Calculated properties

Compound & Symmetry & Theory & Result \\
\hline
Ba2CeThO6 & P2_1/c, no. 14 & r2SCAN with spin–orbit coupling & valence-band spin splitting Δ_v 0.00 meV; valence-band spin-splitting coefficient α 0.00 eV Å; energy separation of the spin-split conduction bands 0.00 meV; conduction-band spin-splitting coefficient α 0.00 eV Å \\
CsKCaI4 & I4mm, no. 107 & r2SCAN with spin–orbit coupling & valence-band spin splitting Δ_v 8 meV; valence-band spin-splitting coefficient α 0.09 eV Å; energy separation of the spin-split conduction bands 0.00 meV \\
LiVOF4 & P2_1/c, no. 14 & r2SCAN with spin–orbit coupling & valence-band spin splitting Δ_v 0.00 meV; valence-band spin-splitting coefficient α 0.00 eV Å; energy separation of the spin-split conduction bands 0.00 meV; conduction-band spin-splitting coefficient α 0.00 eV Å \\
PaHTe2 & R3m, no. 160 & r2SCAN with spin–orbit coupling & valence-band spin splitting Δ_v 58 meV; energy separation of the spin-split conduction bands 56 meV \\
Ag6Se2S & C2/c, no. 15 & r2SCAN with spin–orbit coupling & valence-band spin splitting Δ_v 0.00 meV; valence-band spin-splitting coefficient α 0.00 eV Å; energy separation of the spin-split conduction bands 0.00 meV; conduction-band spin-splitting coefficient α 0.00 eV Å \\
LiPbLaSe3 & P2_1/m, no. 11 & r2SCAN with spin–orbit coupling & valence-band spin splitting Δ_v 0.00 meV; valence-band spin-splitting coefficient α 0.00 eV Å; energy separation of the spin-split conduction bands 0.00 meV; conduction-band spin-splitting coefficient α 0.00 eV Å \\
C15H11AgCl3N5O3 & P-1, no. 2 & r2SCAN with spin–orbit coupling & valence-band spin splitting Δ_v 0.00 meV; valence-band spin-splitting coefficient α 0.00 eV Å; energy separation of the spin-split conduction bands 0.00 meV; conduction-band spin-splitting coefficient α 0.00 eV Å \\
BiSb7Te12 & C2/m, no. 12 & r2SCAN with spin–orbit coupling & valence-band spin splitting Δ_v 0.00 meV; valence-band spin-splitting coefficient α 0.00 eV Å; energy separation of the spin-split conduction bands 0.00 meV; conduction-band spin-splitting coefficient α 0.00 eV Å \\
BaMg2(BO3)2 & P-1, no. 2 & r2SCAN with spin–orbit coupling & valence-band spin splitting Δ_v 0.00 meV; valence-band spin-splitting coefficient α 0.00 eV Å; energy separation of the spin-split conduction bands 0.00 meV; conduction-band spin-splitting coefficient α 0.00 eV Å \\
C6H4N2O10Zn & C2/c & r2SCAN with spin–orbit coupling & valence-band spin splitting Δ_v 0.00 meV; valence-band spin-splitting coefficient α 0.00 eV Å; energy separation of the spin-split conduction bands 0.00 meV; conduction-band spin-splitting coefficient α 0.00 eV Å \\
C11H13ClN2O2 & P2_1, no. 4 & r2SCAN with spin–orbit coupling & valence-band spin splitting Δ_v 0.00 meV; energy separation of the spin-split conduction bands 0.00 meV \\
Rb3InSb2 & Ibam, no. 72 & r2SCAN with spin–orbit coupling & valence-band spin splitting Δ_v 0.00 meV; valence-band spin-splitting coefficient α 0.00 eV Å; energy separation of the spin-split conduction bands 0.00 meV; conduction-band spin-splitting coefficient α 0.00 eV Å \\
CdO & P4_2/mnm, no. 136 & r2SCAN with spin–orbit coupling & valence-band spin splitting Δ_v 0.00 meV; valence-band spin-splitting coefficient α 0.00 eV Å; energy separation of the spin-split conduction bands 0.00 meV; conduction-band spin-splitting coefficient α 0.00 eV Å \\
dellaite (Ca6Si3O11(OH)2) & - & r2SCAN with spin–orbit coupling & valence-band spin splitting Δ_v 0.00 meV; valence-band spin-splitting coefficient α 0.00 eV Å; energy separation of the spin-split conduction bands 0.00 meV; conduction-band spin-splitting coefficient α 0.00 eV Å \\
Ta2W2O11 & C2, no. 5 & r2SCAN with spin–orbit coupling & valence-band spin splitting Δ_v 10 meV; energy separation of the spin-split conduction bands 77 meV; conduction-band spin-splitting coefficient α 0.49 eV Å \\
IrGeP & Pmn2_1, no. 31 & r2SCAN with spin–orbit coupling & valence-band spin splitting Δ_v 0.00 meV; energy separation of the spin-split conduction bands 62 meV \\
TeS & P1 & r2SCAN with spin–orbit coupling & valence-band spin splitting Δ_v 100 meV; energy separation of the spin-split conduction bands 85 meV; conduction-band spin-splitting coefficient α 0.77 eV Å \\
Cs2TlSb & Imm2, no. 44 & r2SCAN with spin–orbit coupling & valence-band spin splitting Δ_v 210 meV; valence-band spin-splitting coefficient α 1.9 eV Å; energy separation of the spin-split conduction bands 53 meV \\
C14H9Cl2NO & P2_1, no. 4 & r2SCAN with spin–orbit coupling & valence-band spin splitting Δ_v 0.00 meV; energy separation of the spin-split conduction bands 0.00 meV \\
ordered Sn0.5Si0.5Se2 & P-42c, no. 112 & r2SCAN with spin–orbit coupling & valence-band spin splitting Δ_v 30 meV; energy separation of the spin-split conduction bands 0.00 meV \\
β-PtI2 & P2_1/c, no. 14 & r2SCAN with spin–orbit coupling & valence-band spin splitting Δ_v 0.00 meV; valence-band spin-splitting coefficient α 0.00 eV Å; energy separation of the spin-split conduction bands 0.00 meV; conduction-band spin-splitting coefficient α 0.00 eV Å \\
NH4AuWSe4 & I-4, no. 82 & r2SCAN with spin–orbit coupling & valence-band spin splitting Δ_v 23 meV; energy separation of the spin-split conduction bands 15 meV; conduction-band spin-splitting coefficient α 0.17 eV Å \\
Sr7V4Te12O41 & P-1, no. 2 & r2SCAN with spin–orbit coupling & valence-band spin splitting Δ_v 0.00 meV; valence-band spin-splitting coefficient α 0.00 eV Å; energy separation of the spin-split conduction bands 0.00 meV; conduction-band spin-splitting coefficient α 0.00 eV Å \\
Na2GeO2(OH)2·5H2O & P2_1, no. 4 & r2SCAN with spin–orbit coupling & valence-band spin splitting Δ_v 0.00 meV; energy separation of the spin-split conduction bands 0.00 meV \\
PbAl2Cl8 & C2/c, no. 15 & r2SCAN with spin–orbit coupling & valence-band spin splitting Δ_v 0.00 meV; valence-band spin-splitting coefficient α 0.00 eV Å; energy separation of the spin-split conduction bands 0.00 meV; conduction-band spin-splitting coefficient α 0.00 eV Å \\
LiYPtGe & F-43m & r2SCAN with spin–orbit coupling & valence-band spin splitting Δ_v 54 meV; energy separation of the spin-split conduction bands 0.00 meV \\
NaLiGa2Cl8 & I-4m2, no. 119 & r2SCAN with spin–orbit coupling & valence-band spin splitting Δ_v 0.00 meV; energy separation of the spin-split conduction bands 0.00 meV \\
C14H17NO3 & P-1, no. 2 & r2SCAN with spin–orbit coupling & valence-band spin splitting Δ_v 0.00 meV; valence-band spin-splitting coefficient α 0.00 eV Å; energy separation of the spin-split conduction bands 0.00 meV; conduction-band spin-splitting coefficient α 0.00 eV Å \\
KNaAgPS4 & I-4 & r2SCAN with spin–orbit coupling & valence-band spin splitting Δ_v 2 meV; valence-band spin-splitting coefficient α 0.06 eV Å; energy separation of the spin-split conduction bands 1 meV \\
HgP2 & Pna21 & r2SCAN with spin–orbit coupling & valence-band spin splitting Δ_v 0.00 meV; energy separation of the spin-split conduction bands 0.00 meV \\
Tl2Ac2HfS6 & C2/m, no. 12 & r2SCAN with spin–orbit coupling & valence-band spin splitting Δ_v 0.00 meV; valence-band spin-splitting coefficient α 0.00 eV Å; energy separation of the spin-split conduction bands 0.00 meV; conduction-band spin-splitting coefficient α 0.00 eV Å \\
FrSiH3 & Pnma, no. 62 & r2SCAN with spin–orbit coupling & valence-band spin splitting Δ_v 0.00 meV; valence-band spin-splitting coefficient α 0.00 eV Å; energy separation of the spin-split conduction bands 0.00 meV; conduction-band spin-splitting coefficient α 0.00 eV Å \\